[DFT-HSE06] near-interface O interstitial in the m-HfO2(001)/a-SiO2 stack, 0.3 Å into the monoclinic HfO2 from interface 2, bonded to 2 Si at charge +2, bonded to 2 Si at charge -2 (remark: one site in one model; a metastable level; the defect moves or rebonds away from this site; this method missed its lab check; includes rebonding): vertical level above the valence band of monoclinic HfO2, charge -1 to -2 = 4.21 eV, E_relax after vertical transition (-1 → -2) = 2.07 eV, vertical level above the valence band of monoclinic HfO2, charge -2 to -1 = 0.66 eV, E_relax after vertical transition (-2 → -1) = 1.49 eV, ΔQ = (Σ mi ΔR_i²)^½ between charge states -1 and -2 = 6.8 amu^½ Å